DFT results

When C_O near the interface of an a-SiO2 layer on a-InGaZnO4 (model #2) (in the amorphous InGaZnO4, 2.0 Å away from interface 1) is calculated with TASK (remark: one site in one model; a metastable level in HSE06; a nearby site is lower; a lower state of another sort isn't counted; includes a wider rearrangement of the stack; the same calculation in HSE06 missed its lab check), the defect level (+2/+1) above E_V of a-InGaZnO4 is 1.41 eV.

We ran hybrid DFT (HSE06) on O-site N near the a-Al2O3/a-InGaZnO4 interface (in the amorphous InGaZnO4, 2.7 Å away from interface 2) (remark: one site in one model; includes a wider rearrangement of the stack; an unsure charge correction; this method missed its lab check) and found that its defect level (+3/+2) above E_V of a-InGaZnO4 is 1.49 eV.